First-principles data

| formula | space group | method | remark | energy of mixing from Nb4Mo3Pt and Ta4Mo3Pt in the Pmmm structure [meV/atom] |
|---|---|---|---|---|
| Ta2Nb2Mo3Pt | No. 47 | DFT (LDA) | doubtful: it includes the strain energy of another functional's geometry | 0.036 |